HI(ads) on θ-CuAl₂(001) (Al-term., 10.9 F/nm² preadsorbed), 1.46 nm² surface supercell by optB88-vdW//rev-vdW-DF2 (remark: the same calculation in rev-vdW-DF2 missed its lab check on clean surfaces; the surface itself rearranges; the layer rearranges into a lower form than its reference; the search may have missed a lower arrangement of the layer; may include a further rebuilding of the surface) => chemisorption or physisorption energy (negative if bound) -0.01 eV
B20 CoSi(001) / about 10 Å of melt-quenched TaN / B20 CoSi(001) junction, lowest-energy structure of 3 small-cell samples, stack written from bottom to top, close-packed directions parallel by DFT (r2SCAN) (remark: a learned potential made the glass) => net Bader charge on the lower CoSi per unit interface area -3.4 e/nm², Bader charge per area on the TaN (positive = electron deficit) 7.3 e/nm², net Bader charge per area σ_Bader of the upper CoSi -3.9 e/nm²
reaction Mo(NH2)Cp2* → Mo(NH2)(Cp)* + (Cp)* on Mo/N-terminated β-Mo2N(001) by harmonic transition-state theory on RPBE//rev-vdW-DF2 => base-10 logarithm of the forward reaction rate constant in s⁻¹ at 200 °C 5.4, base-10 logarithm of the forward reaction rate constant in s⁻¹ at 300 °C 6.7, base-10 logarithm of the forward reaction rate constant in s⁻¹ at 400 °C 7.6, log10 kb (s⁻¹ per site, unit coverages) at 300 °C -0.4
baddeleyite-type HfO₂, Si substitutional on Hf next to the Hf vacancy (Si_Hf–V_Hf), charge -3, spin 1/2, about C1 symmetry, nucleus: Hf with 7 O at 2.04 to 2.27 Å, 4.28 Å from the atom with the most spin by PBEsol on HSE06 geometries (remark: the isotropic part lacks core polarization) => ¹⁷⁷Hf isotropic hyperfine parameter a_iso 1.54 MHz, dipolar ¹⁷⁷Hf hyperfine coupling constant T (A∥ = a_iso + 2T) 0.58 MHz
amorphous Al₂O₃ surface with an OH density of 7.2 nm⁻², reaction O-H* + Ru(tmm)(CO)3 → O-Ru(CO)3(tmm·H)* (Ru(tmm)(CO)3 = tricarbonyl(trimethylenemethane)ruthenium) at a full inhibitor layer of (dimethylamino)trimethylsilane (bound by SiMe3(NMe2) + H* → SiC3H9* + C2H7N; 2.7 per nm²), less one molecule per cell,, A = 1.11 nm², P = 10 Pa by transition-state theory on optB88-vdW//r2SCAN+rVV10 (remark: not checked against measurements; one patch of a glass that a learned potential made; the product can fall back, so it assumes a further step that takes 1 s; the slab has a lower form; with estimated vibrations) => log10(net TOF / s⁻¹) at 150 °C, without competing reactions -6.5, log10(net TOF / s⁻¹) at 250 °C, without competing reactions -7.9, log10(net TOF / s⁻¹) at 350 °C, without competing reactions -8.9
neutral S atom interacting with a neutral Sb atom in vacuum, lowest electronic state found, positive when Sb carries the partial positive charge by scalar-relativistic r2SCAN => electric dipole moment at an internuclear distance of 1.2 Å -0.51 D, electric dipole moment at an internuclear distance of 1.3 Å -0.67 D, electric dipole moment at an internuclear distance of 1.4 Å -0.62 D, electric dipole moment at an internuclear distance of 1.5 Å -0.41 D, electric dipole moment at an internuclear distance of 1.6 Å -0.10 D, electric dipole moment at an internuclear distance of 1.8 Å 0.66 D
monoclinic O₂Zr, Ti substitutional on Zr (Ti_Zr), charge +1, spin 1/2, about C1 symmetry, nucleus: O with 1 Ti at 1.86 Å and 2 Zr at 2.19 to 2.24 Å, 2.61 Å from the atom with the most spin by hybrid DFT (HSE06) (remark: a lower, rearranged state exists) => ¹⁷O A-tensor eigenvalue of smallest magnitude -0.08 MHz, intermediate-magnitude principal value of the ¹⁷O hyperfine tensor -0.85 MHz, ¹⁷O A-tensor eigenvalue of largest magnitude -40.2 MHz, core-polarisation term of the isotropic ¹⁷O HFCC 11.5 MHz
dissociative electron attachment to gas-phase NiI(NH₂) producing NiI⁻ and NH₂ by r2SCAN-D4//ωB97X-D3(BJ) (remark: not checked against measurements; a ground state's spin is unsure) => 0 K thermochemical limit for the reaction 1.57 eV
gas-phase bond fission of HfCl₂(OH) yielding HfCl(OH) + Cl by CCSD(T)//ωB97X-D3(BJ) (remark: not checked against measurements; the spin-orbit correction may lower a closed shell slightly too much) => bond dissociation energy D_0 4.99 eV
O-doped Σ3 (112)[11̄0] symmetric tilt grain boundary of fcc Rh, areal solute density 1.41 atoms/nm² by DFT (PBEsol) (remark: the same calculation in r2SCAN missed its lab check) => segregation energy at the most favorable segregation site, referenced to the lowest-energy bulk Rh site (negative means segregation is favorable) -1.14 eV
gas-phase bond fission of IrO₄ yielding IrO₃ + O by B2GP-PLYP-D3(BJ)//ωB97X-D3(BJ) (remark: not checked against measurements; the double hybrid and the other functionals disagree; spin-contaminated) => bond dissociation energy D_0 3.77 eV
an interstitial O2 molecule in amorphous In-Zn oxide (In:Zn = 1:3), at a site beside a void where it rests at charge 0 as a triplet O2 molecule, with O bonded to Zn at 2.23 Å, and O bonded to In at 2.48 Å by DFT (r2SCAN) (remark: a learned potential made the glass; not checked against measurements, and a related check on crystals missed; one site in one model; in a larger cell the conduction band may take its electrons) => E_CBM - E(2-/0) 0.39 eV, E_CBM - E(2-/-) -0.09 eV
Ge, In at a substitutional site (In_Ge) by DFT (r2SCAN) => number of unpaired spins in charge state 0 1, number of unpaired spins in charge state -1 0.0, In local moment for q = 0 (PAW sphere) 0.04 μB
an O vacancy with added N near the interface of amorphous Al2O3 on bixbyite In2O3(001), 0.0 Å into the bixbyite In2O3 from interface 1 by hybrid DFT (HSE06) (remark: one site in one model; includes a wider rearrangement of the stack; not checked against measurements) => reaction energy ΔE for passivation with a reservoir of N₂ molecules and the Fermi level in the middle of the bixbyite In₂O₃ band gap (exothermic if ΔE < 0) 2.01 eV, passivation reaction energy (negative if exothermic) from NH3, releasing 3/2 H2 (Fermi level at mid-gap of bixbyite In2O3) 3.12 eV
silicon (100) surface in the 2×1 reconstruction with one chlorine atom bonded to each dimer atom, O atom (in C2HF3O2; bonded to H and C) of reacted CF3COOH (inserted into a surface Si-Si bond), coverage 0.85 × 10¹⁴ cm⁻² by HSE06 ΔSCF on r2SCAN+rVV10 geometries (remark: not checked against measurements; other products may be lower) => ΔEB(O 1s) referenced to gas-phase CF₃COOH (O bonded to H and C) -2.63 eV
gaseous GaI3, name: gallium triiodide by ωB97X-D3(BJ) => ZPE correction 0.063 eV
clean TiN(100) slab, surface Ti atom (bonded to 5 N, and to N of the adsorbate; 0.1 Å below the adsorbate-free surface's top heavy atom) beside intact adsorbed aniline, coverage 0.86 × 10¹⁴ cm⁻² by r2SCAN+rVV10 => length of the shortest titanium–nitrogen bond 2.06 Å, maximum bond distance r_max(Ti–N) 2.13 Å, Ti(surface)-N(adsorbate) bond distance 2.37 Å
first transition state in the aqueous cleavage of the Si-Si bond of SiH2(OH)-SiH(SiH3)2 (a cluster model of silicon) by HF2⁻, 3 further explicit waters, etchant at 1 mol/L, associative path; at this point: Si-F forms by B3LYP-D4/C-PCM => silicon–silicon separation along the bond to the leaving group 2.334 Å, modulus of the imaginary frequency ωi 75 cm-1, d(Si–F) of the forming bond 2.371 Å, angle θ between the incipient bond and the bond to the leaving group (LG) 74 deg
reaction MoO2(acac)2* + O* → MoO2(CH3C(O)CC(CH3)O)(acac)* + OH* on Mo(110), acac: acetylacetonate by r2SCAN+rVV10//rev-vdW-DF2 (remark: the same calculation in rev-vdW-DF2 missed its lab check) => activation barrier with respect to the separately adsorbed reactants 1.21 eV
amorphous phase of In-Ga-Zn-O with 5:1:6 cation stoichiometry, O atom (neighbours In at 2.09 Å (which has 4 O), In at 2.15 Å (5 O), In at 2.21 Å (5 O), In at 2.44 Å (6 O); 1.77 Å from the defect) at an O vacancy (charge +2; the missing O was bonded to 4 In; nearest metals In at 1.7 Å, In at 2.1 Å, In at 2.3 Å, In at 2.5 Å and Zn at 3.2 Å), broadening = 1 eV, energy calibrated to expt. ZnO peak by r2SCAN with half a core hole (remark: not checked against measurements; a learned potential made the glass; includes a lasting rearrangement of the glass) => O K-edge XAS peak cross-section (1st of 4 peaks) 1.31 Mb, O K-edge XAS peak cross-section (peak 2 of 4) 0.68 Mb, peak absorption cross section σ_peak at the oxygen K edge (3rd peak out of 4) 0.64 Mb, σ_abs at the 4th of 4 O K-edge maxima 0.53 Mb
free-standing puckered SnSe ML with Cl at one Se site by rev-vdW-DF2 (remark: the same atoms are lower as another defect; such values missed their lab check) => E(2-/-) - E_VBM 1.41 eV, E_CBM - E(2-/-) -0.40 eV, ε(-1/-2) vs. vacuum -3.13 eV, E(-/+) - E_VBM 0.85 eV, E_CBM - E(-/+) 0.16 eV, ε(+1/-1) vs. vacuum -3.68 eV
gas-phase dissociation AlMeCl⁻ → AlCl + CH3⁻ by ωB97M-V//ωB97X-D3(BJ) (remark: not checked against measurements) => dissociation energy D_0 2.86 eV
melt-quenched amorphous InGaZnO₄ (quench rate 270 K/ps), In atom (neighbours O at 2.10, 2.16, 2.22, 2.23, 2.24 and 2.27 Å; nearest metal Zn at 3.10 Å; 5.0 Å from the defect) at an O vacancy (charge +1; the missing O was bonded to 2 In, 1 Ga and 1 Zn; nearest metals Ga at 1.9 Å, Zn at 2.0 Å, In at 2.2 Å, In at 2.3 Å and Ga at 3.7 Å) by HSE06 on r2SCAN geometries (remark: a learned potential made the glass; it may ionize in a larger cell; this form is never the stable one in HSE06) => local s spin magnetization inside the PAW sphere 0.009 electrons, p-electron spin moment of the atom within its PAW sphere 0.003 electrons, net spin of d character in the atom's projector augmented-wave sphere 0.001 electrons
gas-phase reaction GeCl⁻ → Ge⁻ + Cl by ωB97M-V//ωB97X-D3(BJ) (remark: not checked against measurements) => dissociation energy D_0 4.13 eV